1. PbS in P63/mmc, (11-20) surface, 4.1 Å film: HSEsol calculated E_g (direct) 2.351 eV [observed: bulk PbS (rocksalt, Fm-3m): smallest direct gap 0.41 eV (300 K)]
2. ScSeS(110) in No. 12, 14.5 Å film: HSE06 calculated E_g (direct) 1.510 eV
3. IrSb2 in No. 14: HSE12 calculated E_g (direct) 1.248 eV
4. SrYAuSe3, (010) slab, about 8 Å thick (on the ordered crystal's own axes), with Te for the outermost Se: HSE06 calculated E_g (direct) 1.822 eV
5. Na2MgSnSe4(100) in No. 82, 6.9 Å film: PBEsol calculated E_g (direct) 1.847 eV
6. Pb5S2Se3(100) in No. 71, 8.5 Å film: HSEsol calculated E_g (direct) 1.700 eV
7. Ti2GeO6 in P42/mnm, (001) surface, 17.6 Å film: HSE06 calculated E_g (direct) 3.025 eV
8. Ga3AlPAs3(11-20) in No. 156, 9.9 Å film: HSE06 calculated E_g (direct) 2.284 eV
9. CaLa2ZrO6(10-10) in No. 148, 6.9 Å film: HISS+SOC calculated E_g (direct) 5.204 eV
10. CaH2PbO2Br2(010) in No. 8, 7.8 Å film: HSE06 calculated E_g (direct) 4.447 eV
11. Tl2ZnF4 in I4/mmm, (100) surface, 8.2 Å film: HISS calculated E_g (direct) 5.558 eV
12. Cd2ZnSeTe2 in No. 8: HSE06 calculated E_g (direct) 1.563 eV
13. BiAlO3, (001) slab, about 10 Å thick (on the ordered crystal's own axes): LDA calculated E_g (direct) 2.028 eV
14. HfZr2SiC4(11-20) in No. 156, 6.9 Å film: r²SCAN calculated E_g (direct) 0.726 eV
15. CdInAsS(11-20) in No. 160, 12.7 Å film: HSE06 calculated E_g (direct) 1.665 eV
16. scandium aluminate perovskite in No. 62: HSE06 calculated E_g (direct) 6.771 eV